[rigid-ion Morse (force field)] SrCaTiSnO6 (I-4) (remark: doubtful: the cell and its end members may not have kept one structure): ΔE_mix vs. I-42m SrCaTi₂O₆ and I-42m SrCaSn₂O₆ = 0.987 meV/atom